DFT results

ωB97M-V//ωB97X-D3(BJ) predicts that neutral loss of OH on electron ionization of gaseous SiOCl(OH) (products: SiOCl⁺ + OH + 2 e⁻) (remark: not checked against measurements) has an E$_{th}$ (thermochemical, 0 K) of 14.52 eV. r2SCAN-D4//ωB97X-D3(BJ) gives the gas-phase dissociative electron attachment e⁻ + GaH(NEtMe) → Ga(NEtMe) + H⁻ (remark: not checked against measurements) an E$_{th}$ (thermochemical, 0 K) of 0.77 eV. CCSD(T)//ωB97X-D3(BJ) gives the gas-phase dissociative ionization e⁻ + Mg(NMe2)(OH) → Mg(NMe2) + OH⁺ + 2 e⁻ (remark: not checked against measurements) an E$_{th}$ (thermochemical, 0 K) of 17.67 eV. r2SCAN-D4//ωB97X-D3(BJ) predicts that the gas-phase ion-pair formation e⁻ + ReO3Br → ReO3⁺ + Br⁻ + e⁻ (remark: not checked against measurements) has an E$_{th}$ (thermochemical, 0 K) of 10.95 eV. ωB97M-V//ωB97X-D3(BJ) gives the gas-phase dissociative electron attachment e⁻ + ZrCp(NH2)3 → Zr(NH2)3⁻ + Cp (remark: not checked against measurements) an E$_{th}$ (thermochemical, 0 K) of 4.06 eV. B2GP-PLYP-D3(BJ)//ωB97X-D3(BJ) predicts that dissociative electron attachment to gas-phase CF$_{3}$CH$_{2}$CF$_{3}$ yielding F⁻ and CF$_{3}$CH$_{2}$CF$_{2}$ (parent molecule: 1,1,1,3,3,3-hexafluoropropane) (remark: not checked against measurements) has an E$_{th}$ (thermochemical, 0 K) of 1.89 eV. ωB97M-V//ωB97X-D3(BJ) gives the gas-phase ion-pair formation e⁻ + Rh(acac)(C4H6) → Rh(C4H6)⁺ + acac⁻ + e⁻ (acac: acetylacetonato, ligand: butadiene) (remark: not checked against measurements) an E$_{th}$ (thermochemical, 0 K) of 7.74 eV. PBE0-D3(BJ)//ωB97X-D3(BJ) gives the polar dissociation of an isolated AlH(OH)$_{2}$ molecule to AlH(OH)⁺ and OH⁻ by electron impact (remark: not checked against measurements) an E$_{th}$ (thermochemical, 0 K) of 10.91 eV. CCSD(T)//ωB97X-D3(BJ) predicts that the dissociative attachment process e + CF$_{3}$CH$_{2}$CH$_{3}$ → H + CF$_{3}$CH$_{2}$CH$_{2}$⁻ in the gas phase (parent molecule: 1,1,1-trifluoropropane) (remark: not checked against measurements) has an E$_{th}$ (thermochemical, 0 K) of 3.78 eV. r2SCAN-D4//ωB97X-D3(BJ) predicts that the gas-phase dissociative electron attachment e⁻ + MnMe(CO) → Mn(CO)⁻ + CH3 (remark: not checked against measurements; a structure keeps a stray imaginary mode) has an E$_{th}$ (thermochemical, 0 K) of 1.85 eV. ωB97M-V//ωB97X-D3(BJ) gives the gas-phase dissociative electron attachment e⁻ + Zn(CH2tBu)Cl → ZnCl⁻ + CH2tBu (remark: not checked against measurements) an E$_{th}$ (thermochemical, 0 K) of 0.96 eV. ωB97M-V//ωB97X-D3(BJ) predicts that the gas-phase dissociative electron attachment e⁻ + HfCl3(OEt) → HfCl2(OEt) + Cl⁻ (remark: not checked against measurements) has an E$_{th}$ (thermochemical, 0 K) of 1.72 eV. ωB97M-V//ωB97X-D3(BJ) predicts that the gas-phase dissociative electron attachment e⁻ + SiClI2 → SiClI⁻ + I (remark: not checked against measurements) has an E$_{th}$ (thermochemical, 0 K) of -0.14 eV. r2SCAN-D4//ωB97X-D3(BJ) gives the gas-phase dissociative ionization e⁻ + SnMe3(CH2tBu) → SnMe3⁺ + CH2tBu + 2 e⁻ (remark: not checked against measurements) an E$_{th}$ (thermochemical, 0 K) of 8.97 eV. PBE0-D3(BJ)//ωB97X-D3(BJ) predicts that the reaction SnF$_{2}$Cl$_{2}$(g) + e⁻ → SnF$_{2}$Cl⁺(g) + Cl⁻(g) + e⁻ (remark: not checked against measurements) has an E$_{th}$ (thermochemical, 0 K) of 9.53 eV. r2SCAN-D4//ωB97X-D3(BJ) predicts that the gas-phase dissociative ionization e⁻ + CoCl2(NCMe) → CoCl(NCMe) + Cl⁺ + 2 e⁻ (NCMe: acetonitrile) (remark: not checked against measurements) has an E$_{th}$ (thermochemical, 0 K) of 16.46 eV. CCSD(T)//ωB97X-D3(BJ) predicts that the gas-phase dissociative ionization e⁻ + LaCl2(NMe2) → LaCl2⁺ + NMe2 + 2 e⁻ (remark: not checked against measurements) has an E$_{th}$ (thermochemical, 0 K) of 9.75 eV. r2SCAN-D4//ωB97X-D3(BJ) gives dissociative electron ionisation of an isolated VO(OH)$_{3}$ molecule giving neutral V(OH)$_{3}$, O⁺ and 2 outgoing electrons (remark: not checked against measurements) an E$_{th}$ (thermochemical, 0 K) of 20.42 eV. B2GP-PLYP-D3(BJ)//ωB97X-D3(BJ) predicts that the gas-phase dissociative ionization e⁻ + AuMe(CNMe) → AuMe + CNMe⁺ + 2 e⁻ (CNMe: methyl isocyanide) (remark: not checked against measurements) has an E$_{th}$ (thermochemical, 0 K) of 13.15 eV. B2GP-PLYP-D3(BJ)//ωB97X-D3(BJ) gives the electron-induced cleavage of a free Ga(NCO)$_{3}$ molecule into neutral Ga(NCO)$_{2}$, the NCO⁺ fragment ion and 2 outgoing electrons (remark: not checked against measurements) an E$_{th}$ (thermochemical, 0 K) of 16.06 eV. PBE0-D3(BJ)//ωB97X-D3(BJ) predicts that dissociative electron attachment to gas-phase POBr yielding O⁻ and PBr (remark: not checked against measurements) has an E$_{th}$ (thermochemical, 0 K) of 4.83 eV. r2SCAN-D4//ωB97X-D3(BJ) gives the gas-phase dissociative electron attachment e⁻ + CFBr3 → CBr3⁻ + F (remark: not checked against measurements) an E$_{th}$ (thermochemical, 0 K) of 2.05 eV. B2GP-PLYP-D3(BJ)//ωB97X-D3(BJ) gives dissociative electron ionisation of an isolated CrO$_{2}$Br molecule giving neutral CrOBr, O⁺ and 2 outgoing electrons (remark: not checked against measurements; spin-contaminated) an E$_{th}$ (thermochemical, 0 K) of 19.39 eV. r2SCAN-D4//ωB97X-D3(BJ) predicts that the gas-phase dissociative electron attachment e⁻ + VCl3(NMe2) → VCl3 + NMe2⁻ (remark: not checked against measurements) has an E$_{th}$ (thermochemical, 0 K) of 2.54 eV.